compound, space group, case, theory, remark, "relaxed cleavage energy (sum over both faces, 1×1 cell) [J/m^2]"
silicon nitride (Si3N4), No. 176, "cleavage along the (11-21) plane, β-Si3N4-type structure, a corrugated cut whose sides interlock by 0.52 Å, with Si outermost on both sides", PBEsol on rescaled r2SCAN geometries, not checked against measurements; a lower structure may be missing; may depend on the slab's thickness, 5.48